Relaxed structures from a DFT study of Ta(NtBu)(NEt2)3 adsorbed on Si(100)-(2×1), with one NH2 and one H on each dimer, and every NH2 on the same side of the row

They can include metastable forms and reference structures, such as a clean host or a free molecule. Learned potentials proposed many of the starting structures, and made any amorphous part.

A slab (C16H95N12Si112Ta), relaxed in r2SCAN+rVV10 with the first 64 atoms held:
236
Lattice="15.3747 0 0 0 15.3747 0 0 0 35" pbc="T T F"
H 1.139 0 5.006
H 2.704 0 5.006
H 4.983 0 5.006
H 6.548 0 5.006
H 8.827 0 5.006
H 10.392 0 5.006
H 12.671 0 5.006
H 14.235 0 5.006
H 1.137 3.844 5
H 2.707 3.844 5
H 4.98 3.844 5
H 6.551 3.844 5
H 8.824 3.844 5
H 10.395 3.844 5
H 12.668 3.844 5
H 14.238 3.844 5
H 1.139 7.687 5.006
H 2.704 7.687 5.006
H 4.983 7.687 5.006
H 6.548 7.687 5.006
H 8.827 7.687 5.006
H 10.392 7.687 5.006
H 12.671 7.687 5.006
H 14.235 7.687 5.006
H 1.137 11.531 5
H 2.707 11.531 5
H 4.98 11.531 5
H 6.551 11.531 5
H 8.824 11.531 5
H 10.395 11.531 5
H 12.668 11.531 5
H 14.238 11.531 5
Si 0 0 5.928
Si 3.844 0 5.928
Si 7.687 0 5.928
Si 11.531 0 5.928
Si 0 3.844 5.928
Si 3.844 3.844 5.928
Si 7.687 3.844 5.928
Si 11.531 3.844 5.928
Si 0 7.687 5.928
Si 3.844 7.687 5.928
Si 7.687 7.687 5.928
Si 11.531 7.687 5.928
Si 0 11.531 5.928
Si 3.844 11.531 5.928
Si 7.687 11.531 5.928
Si 11.531 11.531 5.928
Si 0 1.922 7.287
Si 3.844 1.922 7.287
Si 7.687 1.922 7.287
Si 11.531 1.922 7.287
Si 0 5.766 7.287
Si 3.844 5.766 7.287
Si 7.687 5.766 7.287
Si 11.531 5.766 7.287
Si 0 9.609 7.287
Si 3.844 9.609 7.287
Si 7.687 9.609 7.287
Si 11.531 9.609 7.287
Si 0 13.453 7.287
Si 3.844 13.453 7.287
Si 7.687 13.453 7.287
Si 11.531 13.453 7.287
Si 1.924 1.954 8.647
Si 5.765 1.953 8.648
Si 9.609 1.955 8.644
Si 13.452 1.96 8.641
Si 1.923 5.734 8.645
Si 5.764 5.734 8.644
Si 9.61 5.735 8.643
Si 13.452 5.737 8.643
Si 1.923 9.642 8.646
Si 5.766 9.642 8.647
Si 9.609 9.642 8.645
Si 13.452 9.641 8.644
Si 1.924 13.422 8.646
Si 5.763 13.421 8.645
Si 9.611 13.419 8.642
Si 13.451 13.42 8.641
Si 1.932 0 9.925
Si 13.448 0.003 9.909
Si 1.923 7.687 9.923
Si 5.765 7.686 9.922
Si 9.609 7.687 9.922
Si 13.453 7.688 9.923
Si 5.758 15.373 9.926
Si 9.612 15.372 9.916
Si 1.928 3.844 10.086
Si 5.761 3.846 10.084
Si 9.61 3.846 10.081
Si 13.452 3.849 10.081
Si 1.924 11.532 10.085
Si 5.765 11.533 10.086
Si 9.609 11.532 10.084
Si 13.45 11.53 10.081
Si 11.534 0.001 11.236
Si 0.001 7.681 11.242
Si 3.845 7.68 11.243
Si 7.687 7.679 11.24
Si 11.53 7.686 11.241
Si 7.689 15.36 11.227
Si 15.369 15.364 11.218
Si 3.846 0 11.265
Si -0.001 3.846 11.476
Si 3.846 3.832 11.496
Si 7.686 3.839 11.475
Si 11.531 3.84 11.483
Si 3.845 11.524 11.489
Si 7.688 11.523 11.485
Si 11.531 11.525 11.484
Si 15.371 11.519 11.477
Si 0.002 1.81 12.695
Si 7.696 1.806 12.697
Si 11.548 1.816 12.731
Si 0.003 5.864 12.734
Si 3.841 5.862 12.734
Si 7.686 5.861 12.731
Si 11.53 5.867 12.73
Si 0.021 9.499 12.73
Si 3.865 9.497 12.732
Si 7.706 9.496 12.728
Si 11.55 9.501 12.734
Si 3.841 13.546 12.748
Si 7.696 13.551 12.731
Si 11.533 13.558 12.723
Si 15.371 13.552 12.707
Si 3.859 1.817 12.767
Si 5.763 6.481 13.946
Si 9.606 6.486 13.945
Si 13.451 6.485 13.943
Si 1.904 14.191 13.922
Si 5.775 14.168 13.949
Si 9.617 14.188 13.941
Si 13.457 14.173 13.935
Si 5.811 1.202 13.984
Si 9.619 1.241 13.957
Si 13.485 1.213 13.965
Si 1.905 1.255 13.961
Si 1.921 6.48 13.953
Si 1.951 8.895 13.971
Si 5.796 8.898 13.974
Si 9.635 8.904 13.974
Si 13.484 8.902 13.973
H 5.769 5.944 15.346
H 9.608 5.949 15.344
H 13.449 5.95 15.343
H 1.84 13.626 15.306
H 9.645 13.625 15.329
H 13.463 13.637 15.337
H 1.921 5.955 15.353
H 5.8 13.655 15.358
N 1.806 2.041 15.5
N 6.042 1.763 15.61
N 13.662 1.794 15.606
N 9.695 1.895 15.571
H 10.084 2.826 15.649
N 2.082 9.472 15.613
N 5.932 9.473 15.615
N 9.749 9.486 15.616
N 13.614 9.475 15.617
H 13.816 2.791 15.699
H 6.24 10.43 15.731
H 13.865 10.449 15.726
H 2.321 10.451 15.715
H 10.006 10.46 15.722
H 6.076 2.763 15.753
H 0.946 1.928 16.023
H 8.823 1.859 16.087
H 2.608 2.05 16.112
H 1.293 9.265 16.215
H 5.127 9.312 16.209
H 8.947 9.296 16.205
H 12.826 9.27 16.219
H 12.933 1.52 16.254
H 5.624 1.315 16.418
H 4.386 12.535 16.748
H 8.049 14.609 16.752
H 2.878 14.785 16.882
H 8.247 12.331 17.036
H 2.641 12.447 16.97
H 4.499 3.283 17.269
H 6.514 12.098 17.27
C 3.601 12.222 17.439
H 10.21 0.159 17.545
H 3.664 11.141 17.58
H 7.839 0.691 17.703
H 7.072 3.217 17.653
C 7.486 12.047 17.767
C 8.14 15.019 17.769
H 0.692 0.019 17.874
C 2.82 15.065 17.943
H 3.037 0.758 18.001
H 7.671 11.014 18.068
H 9.976 13.907 18.179
C 9.595 14.93 18.214
C 4.392 3.547 18.323
H 1.12 13.756 18.346
H 4.385 4.637 18.401
C 1.408 14.804 18.45
H 3.428 3.171 18.673
C 6.88 3.496 18.69
N 3.864 14.385 18.703
N 7.19 14.367 18.669
H 6.904 4.586 18.767
C 3.733 12.933 18.781
N 5.518 1.51 19.024
C 7.501 12.976 18.978
C 5.528 2.942 19.16
H 9.713 15.304 19.234
H 7.687 3.088 19.302
H 4.615 12.54 19.308
H 2.877 12.664 19.416
H 8.477 12.907 19.479
H 1.317 15.079 19.504
Ta 5.53 15.146 19.456
H 6.775 12.616 19.718
C 5.315 3.321 20.633
H 5.283 4.406 20.758
H 7.679 1.07 20.955
H 4.376 2.898 20.996
H 6.127 2.925 21.246
H 3.769 13.656 21.396
N 5.491 14.842 21.448
H 8.252 14.839 21.411
H 2.969 0.61 21.713
C 7.774 0.369 21.79
C 4.289 14.318 22.094
C 6.421 0.054 22.404
H 8.43 0.826 22.533
C 3.312 0.018 22.564
H 6.005 0.972 22.845
H 4.59 13.693 22.948
H 2.44 14.939 23.043
H 6.56 14.723 23.237
H 3.773 0.695 23.284

A slab (C16H95N12Si112Ta), relaxed in r2SCAN+rVV10 with the first 64 atoms held:
236
Lattice="15.3747 0 0 0 15.3747 0 0 0 35" pbc="T T F"
H 1.139 0 5.006
H 2.704 0 5.006
H 4.983 0 5.006
H 6.548 0 5.006
H 8.827 0 5.006
H 10.392 0 5.006
H 12.671 0 5.006
H 14.235 0 5.006
H 1.137 3.844 5
H 2.707 3.844 5
H 4.98 3.844 5
H 6.551 3.844 5
H 8.824 3.844 5
H 10.395 3.844 5
H 12.668 3.844 5
H 14.238 3.844 5
H 1.139 7.687 5.006
H 2.704 7.687 5.006
H 4.983 7.687 5.006
H 6.548 7.687 5.006
H 8.827 7.687 5.006
H 10.392 7.687 5.006
H 12.671 7.687 5.006
H 14.235 7.687 5.006
H 1.137 11.531 5
H 2.707 11.531 5
H 4.98 11.531 5
H 6.551 11.531 5
H 8.824 11.531 5
H 10.395 11.531 5
H 12.668 11.531 5
H 14.238 11.531 5
Si 0 0 5.928
Si 3.844 0 5.928
Si 7.687 0 5.928
Si 11.531 0 5.928
Si 0 3.844 5.928
Si 3.844 3.844 5.928
Si 7.687 3.844 5.928
Si 11.531 3.844 5.928
Si 0 7.687 5.928
Si 3.844 7.687 5.928
Si 7.687 7.687 5.928
Si 11.531 7.687 5.928
Si 0 11.531 5.928
Si 3.844 11.531 5.928
Si 7.687 11.531 5.928
Si 11.531 11.531 5.928
Si 0 1.922 7.287
Si 3.844 1.922 7.287
Si 7.687 1.922 7.287
Si 11.531 1.922 7.287
Si 0 5.766 7.287
Si 3.844 5.766 7.287
Si 7.687 5.766 7.287
Si 11.531 5.766 7.287
Si 0 9.609 7.287
Si 3.844 9.609 7.287
Si 7.687 9.609 7.287
Si 11.531 9.609 7.287
Si 0 13.453 7.287
Si 3.844 13.453 7.287
Si 7.687 13.453 7.287
Si 11.531 13.453 7.287
Si 1.923 1.954 8.648
Si 5.764 1.955 8.646
Si 9.609 1.954 8.642
Si 13.453 1.955 8.642
Si 1.924 5.734 8.646
Si 5.763 5.736 8.643
Si 9.61 5.737 8.64
Si 13.452 5.738 8.641
Si 1.923 9.645 8.648
Si 5.766 9.642 8.647
Si 9.609 9.641 8.646
Si 13.453 9.643 8.645
Si 5.76 13.421 8.645
Si 9.611 13.413 8.638
Si 13.451 13.416 8.64
Si 1.926 13.426 8.65
Si 1.934 0.004 9.934
Si 5.748 0 9.921
Si 1.923 7.689 9.923
Si 5.766 7.688 9.924
Si 9.608 7.687 9.923
Si 13.456 7.689 9.922
Si 9.615 15.366 9.906
Si 13.451 15.37 9.908
Si 1.929 3.844 10.088
Si 5.756 3.848 10.081
Si 9.611 3.848 10.073
Si 13.454 3.849 10.075
Si 1.924 11.535 10.091
Si 5.764 11.533 10.087
Si 9.609 11.53 10.087
Si 13.453 11.531 10.086
Si 0.002 7.681 11.245
Si 3.845 7.686 11.243
Si 7.688 7.677 11.246
Si 11.533 7.687 11.238
Si 7.686 15.346 11.203
Si 11.533 15.37 11.23
Si 15.368 15.353 11.223
Si 3.848 0.018 11.28
Si -0.001 3.846 11.473
Si 3.846 3.831 11.502
Si 7.686 3.844 11.46
Si 11.532 3.84 11.472
Si 3.848 11.53 11.495
Si 7.686 11.521 11.488
Si 11.531 11.526 11.487
Si 15.372 11.523 11.488
Si 7.694 1.799 12.65
Si 11.542 1.815 12.714
Si 15.365 1.807 12.682
Si 0.004 5.862 12.736
Si 3.839 5.866 12.729
Si 7.686 5.854 12.735
Si 11.535 5.864 12.72
Si 0.023 9.498 12.735
Si 3.866 9.501 12.736
Si 7.707 9.495 12.736
Si 11.552 9.5 12.734
Si 0.004 13.551 12.733
Si 7.689 13.554 12.725
Si 11.531 13.56 12.727
Si 3.861 1.83 12.801
Si 3.845 13.557 12.75
Si 9.603 1.249 13.924
Si 5.76 6.474 13.945
Si 9.615 6.482 13.935
Si 13.451 6.481 13.942
Si 1.919 14.197 13.947
Si 9.607 14.196 13.932
Si 13.452 14.18 13.942
Si 5.846 1.221 13.985
Si 13.472 1.221 13.959
Si 1.882 1.259 13.96
Si 1.923 6.481 13.955
Si 1.954 8.896 13.977
Si 5.796 8.891 13.979
Si 9.639 8.896 13.975
Si 13.483 8.898 13.975
Si 5.776 14.178 13.958
H 5.75 5.93 15.341
H 13.441 5.942 15.342
H 9.639 5.952 15.336
H 9.612 13.637 15.322
H 1.907 13.66 15.347
H 13.443 13.654 15.347
H 1.928 5.952 15.354
H 5.791 13.632 15.356
N 9.678 1.936 15.519
N 1.692 2.039 15.491
N 6.234 1.832 15.559
N 13.632 1.816 15.598
H 6.504 2.804 15.627
H 10.051 2.874 15.58
N 2.088 9.469 15.62
N 5.929 9.454 15.628
N 9.763 9.452 15.627
N 13.606 9.468 15.62
H 13.739 2.821 15.685
H 6.188 10.426 15.739
H 10 10.428 15.747
H 13.876 10.436 15.735
H 2.31 10.451 15.729
H 0.796 1.912 15.949
H 8.837 1.873 16.085
H 12.911 1.516 16.245
H 2.445 2.027 16.162
H 1.311 9.241 16.23
H 8.971 9.232 16.221
H 5.129 9.26 16.22
H 12.808 9.276 16.213
H 5.814 1.546 16.434
H 8.399 4.437 16.579
H 4.213 3.274 16.881
H 8.202 14.635 16.911
H 7.371 6.628 17.136
H 10.57 0.549 17.24
H 4.031 0.702 17.178
H 10.648 4.614 17.228
H 6.814 4.271 17.324
C 7.846 4.565 17.524
H 10.409 14.2 17.565
H 6.643 14.979 17.641
H 10.913 2.915 17.656
H 7.146 12.584 17.835
C 3.888 3.382 17.918
H 2.801 3.498 17.931
C 7.876 6.041 17.906
C 7.665 14.675 17.87
H 8.895 6.425 17.991
C 10.615 15.168 18.026
C 10.815 3.924 18.06
H 2.633 0.907 18.244
C 3.726 0.88 18.214
H 4.331 4.298 18.314
H 11.628 15.129 18.434
N 8.355 3.655 18.549
H 11.759 4.205 18.532
C 7.653 13.288 18.499
N 8.24 0.332 18.726
N 5.765 2.08 18.74
H 8.661 12.906 18.675
H 4.065 0.03 18.811
C 4.329 2.18 18.765
H 7.364 6.208 18.856
C 9.625 0.099 19.144
C 9.678 3.99 19.074
Ta 7.456 2.049 19.331
H 9.655 4.99 19.529
H 7.122 13.302 19.454
H 9.967 0.992 19.689
H 9.898 3.306 19.904
H 9.658 14.659 19.883
H 2.749 2.413 20.25
C 3.841 2.376 20.207
H 4.233 3.31 20.613
H 6.265 4.441 20.565
H 4.19 1.555 20.836
H 7.849 4.859 21.221
N 7.531 2.11 21.343
H 8.491 0.26 21.514
C 6.855 4.496 21.484
H 6.057 15.14 21.601
C 7.828 0.897 22.104
H 6.38 5.228 22.14
C 6.932 3.146 22.176
C 6.596 0.085 22.496
H 5.923 2.855 22.501
H 8.388 1.176 23.009
H 5.911 0.663 23.117
H 7.533 3.247 23.092
H 6.886 14.57 23.059

A slab (C16H95N12Si112Ta), relaxed in r2SCAN+rVV10 with the first 64 atoms held:
236
Lattice="15.3747 0 0 0 15.3747 0 0 0 35" pbc="T T F"
H 1.139 0 5.006
H 2.704 0 5.006
H 4.983 0 5.006
H 6.548 0 5.006
H 8.827 0 5.006
H 10.392 0 5.006
H 12.671 0 5.006
H 14.235 0 5.006
H 1.137 3.844 5
H 2.707 3.844 5
H 4.98 3.844 5
H 6.551 3.844 5
H 8.824 3.844 5
H 10.395 3.844 5
H 12.668 3.844 5
H 14.238 3.844 5
H 1.139 7.687 5.006
H 2.704 7.687 5.006
H 4.983 7.687 5.006
H 6.548 7.687 5.006
H 8.827 7.687 5.006
H 10.392 7.687 5.006
H 12.671 7.687 5.006
H 14.235 7.687 5.006
H 1.137 11.531 5
H 2.707 11.531 5
H 4.98 11.531 5
H 6.551 11.531 5
H 8.824 11.531 5
H 10.395 11.531 5
H 12.668 11.531 5
H 14.238 11.531 5
Si 0 0 5.928
Si 3.844 0 5.928
Si 7.687 0 5.928
Si 11.531 0 5.928
Si 0 3.844 5.928
Si 3.844 3.844 5.928
Si 7.687 3.844 5.928
Si 11.531 3.844 5.928
Si 0 7.687 5.928
Si 3.844 7.687 5.928
Si 7.687 7.687 5.928
Si 11.531 7.687 5.928
Si 0 11.531 5.928
Si 3.844 11.531 5.928
Si 7.687 11.531 5.928
Si 11.531 11.531 5.928
Si 0 1.922 7.287
Si 3.844 1.922 7.287
Si 7.687 1.922 7.287
Si 11.531 1.922 7.287
Si 0 5.766 7.287
Si 3.844 5.766 7.287
Si 7.687 5.766 7.287
Si 11.531 5.766 7.287
Si 0 9.609 7.287
Si 3.844 9.609 7.287
Si 7.687 9.609 7.287
Si 11.531 9.609 7.287
Si 0 13.453 7.287
Si 3.844 13.453 7.287
Si 7.687 13.453 7.287
Si 11.531 13.453 7.287
Si 1.922 1.954 8.645
Si 5.766 1.953 8.648
Si 9.608 1.957 8.645
Si 13.454 1.96 8.641
Si 1.922 5.735 8.643
Si 5.767 5.734 8.644
Si 9.608 5.734 8.645
Si 13.453 5.737 8.643
Si 1.923 9.64 8.645
Si 5.766 9.643 8.648
Si 9.608 9.641 8.645
Si 13.453 9.641 8.644
Si 1.921 13.418 8.642
Si 5.767 13.422 8.646
Si 9.607 13.424 8.645
Si 13.454 13.418 8.64
Si 9.601 0.004 9.923
Si 13.457 0.001 9.906
Si 1.923 7.686 9.922
Si 5.767 7.687 9.922
Si 9.61 7.688 9.923
Si 13.454 7.688 9.924
Si 1.921 15.371 9.916
Si 5.77 15.373 9.926
Si 1.923 3.846 10.081
Si 5.772 3.845 10.084
Si 9.605 3.845 10.087
Si 13.454 3.849 10.08
Si 1.923 11.53 10.082
Si 5.765 11.535 10.089
Si 9.606 11.532 10.082
Si 13.454 11.53 10.081
Si 0.002 7.683 11.242
Si 3.845 7.68 11.24
Si 7.688 7.682 11.242
Si 11.531 7.682 11.243
Si 3.842 15.359 11.233
Si 11.536 15.366 11.217
Si 15.372 15.368 11.231
Si 7.686 0.007 11.259
Si 0.001 3.845 11.481
Si 3.847 3.839 11.475
Si 7.688 3.829 11.496
Si 11.533 3.846 11.478
Si 0.002 11.522 11.48
Si 3.841 11.524 11.488
Si 7.688 11.526 11.489
Si 11.529 11.519 11.475
Si 3.837 1.808 12.703
Si 11.543 1.809 12.698
Si 15.366 1.815 12.715
Si 3.843 5.861 12.73
Si 7.687 5.863 12.731
Si 11.533 5.866 12.736
Si 15.373 5.867 12.735
Si 0.022 9.5 12.73
Si 3.865 9.496 12.73
Si 7.707 9.498 12.732
Si 11.552 9.5 12.732
Si 3.838 13.549 12.74
Si 7.697 13.554 12.74
Si 11.544 13.551 12.703
Si 15.372 13.552 12.719
Si 7.681 1.814 12.771
Si 1.922 6.484 13.946
Si 5.764 6.48 13.945
Si 9.607 6.485 13.946
Si 1.911 14.192 13.937
Si 5.768 14.168 13.948
Si 9.636 14.175 13.931
Si 13.453 14.181 13.924
Si 1.908 1.241 13.955
Si 5.723 1.2 13.984
Si 9.647 1.23 13.966
Si 13.449 1.236 13.96
Si 13.452 6.486 13.953
Si 1.953 8.902 13.974
Si 5.794 8.897 13.974
Si 9.639 8.902 13.974
Si 13.484 8.901 13.972
H 1.925 5.948 15.345
H 5.764 5.943 15.345
H 9.606 5.95 15.346
H 1.873 13.647 15.331
H 9.691 13.579 15.302
H 13.444 13.637 15.323
H 13.454 5.96 15.353
H 5.777 13.658 15.358
N 13.424 1.985 15.522
N 5.471 1.744 15.613
N 1.786 1.893 15.571
N 9.866 1.895 15.57
H 1.442 2.845 15.622
H 10.114 2.878 15.586
N 2.088 9.486 15.614
N 5.921 9.47 15.617
N 9.761 9.482 15.616
N 13.618 9.479 15.614
H 6.235 10.424 15.735
H 2.355 10.458 15.712
H 10.024 10.453 15.724
H 13.84 10.461 15.719
H 5.418 2.741 15.765
H 2.636 1.825 16.12
H 12.571 1.889 16.059
H 14.238 1.864 16.111
H 9.117 1.747 16.235
H 1.29 9.305 16.211
H 5.11 9.313 16.204
H 8.96 9.293 16.208
H 12.842 9.253 16.224
H 5.894 1.298 16.42
H 8.264 14.569 16.645
H 8.357 12.248 16.846
H 4.469 12.512 16.824
H 3.154 14.864 16.911
H 2.735 12.576 17.125
H 7.164 3.188 17.218
H 6.625 12.132 17.151
H 10.534 15.306 17.345
H 4.593 3.311 17.649
C 7.61 11.992 17.601
C 3.695 12.297 17.563
H 8.213 0.61 17.689
C 8.445 14.917 17.674
H 3.678 11.221 17.753
H 3.488 0.882 17.93
H 7.731 10.937 17.858
H 10.221 13.669 17.906
H 1.089 0.357 17.96
C 9.915 14.711 18.018
C 3.171 15.212 17.954
C 7.314 3.437 18.271
H 7.419 4.522 18.353
H 1.388 14.089 18.52
C 1.771 15.111 18.544
H 8.248 2.976 18.604
N 7.506 14.287 18.597
C 4.835 3.592 18.675
H 4.906 4.681 18.729
N 4.188 14.488 18.71
C 7.743 12.869 18.841
C 3.946 13.055 18.863
N 6.027 1.504 18.999
H 10.118 15.019 19.046
C 6.144 2.933 19.129
H 4.012 3.265 19.314
H 8.736 12.722 19.289
H 4.816 12.615 19.373
Ta 5.912 15.144 19.43
H 3.099 12.885 19.543
H 1.762 0.08 19.581
H 7.032 12.529 19.604
C 6.403 3.302 20.596
H 6.459 4.386 20.724
H 8.314 0.704 20.858
H 7.343 2.865 20.937
H 5.597 2.915 21.224
H 8.635 14.411 21.338
H 4.019 13.937 21.433
N 5.906 14.84 21.423
C 8.311 0.012 21.705
H 3.61 0.998 21.73
C 4.654 14.519 22.107
C 6.937 15.299 22.346
H 9.042 0.371 22.431
C 3.869 0.364 22.582
H 6.678 0.906 22.768
H 4.877 13.867 22.966
H 2.944 0.06 23.078
H 6.982 14.601 23.195
H 4.443 0.965 23.288

A slab (C16H95N12Si112Ta), relaxed in r2SCAN+rVV10 with the first 64 atoms held:
236
Lattice="15.3747 0 0 0 15.3747 0 0 0 35" pbc="T T F"
H 1.139 0 5.006
H 2.704 0 5.006
H 4.983 0 5.006
H 6.548 0 5.006
H 8.827 0 5.006
H 10.392 0 5.006
H 12.671 0 5.006
H 14.235 0 5.006
H 1.137 3.844 5
H 2.707 3.844 5
H 4.98 3.844 5
H 6.551 3.844 5
H 8.824 3.844 5
H 10.395 3.844 5
H 12.668 3.844 5
H 14.238 3.844 5
H 1.139 7.687 5.006
H 2.704 7.687 5.006
H 4.983 7.687 5.006
H 6.548 7.687 5.006
H 8.827 7.687 5.006
H 10.392 7.687 5.006
H 12.671 7.687 5.006
H 14.235 7.687 5.006
H 1.137 11.531 5
H 2.707 11.531 5
H 4.98 11.531 5
H 6.551 11.531 5
H 8.824 11.531 5
H 10.395 11.531 5
H 12.668 11.531 5
H 14.238 11.531 5
Si 0 0 5.928
Si 3.844 0 5.928
Si 7.687 0 5.928
Si 11.531 0 5.928
Si 0 3.844 5.928
Si 3.844 3.844 5.928
Si 7.687 3.844 5.928
Si 11.531 3.844 5.928
Si 0 7.687 5.928
Si 3.844 7.687 5.928
Si 7.687 7.687 5.928
Si 11.531 7.687 5.928
Si 0 11.531 5.928
Si 3.844 11.531 5.928
Si 7.687 11.531 5.928
Si 11.531 11.531 5.928
Si 0 1.922 7.287
Si 3.844 1.922 7.287
Si 7.687 1.922 7.287
Si 11.531 1.922 7.287
Si 0 5.766 7.287
Si 3.844 5.766 7.287
Si 7.687 5.766 7.287
Si 11.531 5.766 7.287
Si 0 9.609 7.287
Si 3.844 9.609 7.287
Si 7.687 9.609 7.287
Si 11.531 9.609 7.287
Si 0 13.453 7.287
Si 3.844 13.453 7.287
Si 7.687 13.453 7.287
Si 11.531 13.453 7.287
Si 1.924 1.954 8.647
Si 5.764 1.956 8.646
Si 9.609 1.953 8.643
Si 13.453 1.953 8.641
Si 1.924 5.736 8.645
Si 5.763 5.734 8.646
Si 9.61 5.737 8.642
Si 13.452 5.736 8.641
Si 1.924 9.645 8.648
Si 5.766 9.642 8.646
Si 9.608 9.643 8.647
Si 13.452 9.642 8.641
Si 1.926 13.424 8.648
Si 5.763 13.425 8.648
Si 9.61 13.416 8.642
Si 13.451 13.415 8.638
Si 1.936 0.002 9.931
Si 5.756 0.005 9.928
Si 1.924 7.69 9.923
Si 5.763 7.688 9.923
Si 9.607 7.688 9.923
Si 13.451 7.689 9.916
Si 9.613 15.369 9.914
Si 13.45 15.368 9.908
Si 1.929 3.845 10.084
Si 5.756 3.844 10.087
Si 9.61 3.846 10.075
Si 13.453 3.845 10.074
Si 1.928 11.535 10.091
Si 5.767 11.532 10.084
Si 9.606 11.532 10.091
Si 13.449 11.529 10.079
Si 3.844 7.687 11.247
Si 7.685 7.681 11.242
Si 11.532 7.685 11.237
Si 15.371 7.683 11.233
Si 7.689 15.359 11.224
Si 11.535 15.364 11.232
Si 15.371 15.351 11.219
Si 3.849 0.016 11.277
Si 0.001 3.842 11.469
Si 3.84 3.831 11.502
Si 7.687 3.837 11.468
Si 11.533 3.836 11.472
Si 3.855 11.53 11.493
Si 7.682 11.524 11.492
Si 11.531 11.521 11.486
Si 15.368 11.521 11.476
Si 0.001 1.803 12.681
Si 7.71 1.806 12.691
Si 11.551 1.811 12.715
Si 3.835 5.865 12.733
Si 7.683 5.855 12.725
Si 11.533 5.861 12.717
Si 15.371 5.864 12.721
Si 0.015 9.5 12.721
Si 3.87 9.504 12.741
Si 7.704 9.493 12.738
Si 11.55 9.496 12.737
Si 0.002 13.544 12.721
Si 3.859 13.557 12.748
Si 7.681 13.557 12.735
Si 11.534 13.551 12.729
Si 3.853 1.827 12.795
Si 9.637 1.215 13.945
Si 1.909 6.501 13.933
Si 5.76 6.469 13.944
Si 9.609 6.471 13.929
Si 13.45 6.479 13.938
Si 1.922 14.169 13.929
Si 9.609 14.175 13.935
Si 13.458 14.175 13.939
Si 1.884 1.219 13.96
Si 13.483 1.217 13.953
Si 5.828 1.263 13.999
Si 1.945 8.911 13.963
Si 5.797 8.884 13.987
Si 9.636 8.888 13.976
Si 13.485 8.895 13.972
Si 5.775 14.203 13.973
H 5.756 5.914 15.336
H 9.629 5.914 15.319
H 13.45 5.938 15.336
H 1.878 6 15.337
H 1.905 13.64 15.333
H 13.459 13.647 15.342
H 9.609 13.652 15.339
H 5.787 13.636 15.361
N 1.67 1.918 15.53
N 9.77 1.793 15.585
N 13.651 1.819 15.589
N 6.15 1.959 15.557
H 6.54 2.893 15.551
N 5.94 9.432 15.64
N 9.751 9.442 15.628
N 2.054 9.473 15.613
N 13.624 9.462 15.617
H 10.084 2.75 15.69
H 13.782 2.821 15.668
H 2.322 10.441 15.734
H 13.869 10.438 15.729
H 6.155 10.414 15.763
H 10.012 10.412 15.751
H 0.742 1.798 15.924
H 12.919 1.541 16.233
H 2.37 1.741 16.237
H 8.94 1.661 16.151
H 8.941 9.247 16.205
H 12.842 9.249 16.224
H 1.247 9.281 16.194
H 5.169 9.187 16.251
H 5.56 1.861 16.377
H 3.433 5.024 16.538
H 4.169 0.299 16.742
H 1.142 4.141 16.868
H 3.449 3.366 17.09
H 7.294 6.16 17.111
H 8.548 3.798 17.219
H 3.498 7.165 17.221
H 6.663 0.056 17.335
C 3.207 4.383 17.401
H 8.996 6.014 17.56
H 5.212 7.078 17.65
C 1.722 4.482 17.726
C 3.921 0.029 17.773
H 3.753 14.324 17.794
H 1.417 5.508 17.945
C 8.009 6.299 17.925
H 7.938 2.341 17.999
H 2.989 0.526 18.052
C 4.202 7.174 18.056
C 8.338 3.337 18.197
H 8.044 7.361 18.173
H 6.235 14.03 18.333
C 6.353 15.117 18.333
H 10.341 2.583 18.459
N 4.086 4.707 18.52
H 4.115 8.147 18.546
H 1.473 3.86 18.589
C 5.043 0.432 18.74
N 5.227 1.862 18.715
N 7.292 4.082 18.881
H 7.144 0.005 19.04
C 9.635 3.225 18.989
H 10.112 4.196 19.134
C 7.606 5.486 19.149
C 3.914 6.056 19.054
Ta 5.453 3.527 19.356
H 2.894 6.177 19.448
H 6.721 5.948 19.61
H 8.396 5.558 19.91
H 4.57 6.167 19.926
H 9.444 2.789 19.973
H 4.553 14.268 20.206
C 4.661 15.355 20.156
H 3.715 0.435 20.459
H 2.914 2.644 20.479
H 5.432 0.289 20.864
H 2.677 4.274 21.114
C 2.892 3.241 21.395
N 5.346 3.593 21.366
H 7.288 4.321 21.622
H 7.487 1.845 21.679
H 2.071 2.871 22.011
C 4.204 3.143 22.153
C 6.555 3.73 22.176
H 4.342 2.106 22.493
C 7.196 2.403 22.573
H 4.139 3.759 23.063
H 6.31 4.304 23.083
H 6.512 1.78 23.151
H 8.088 2.57 23.18
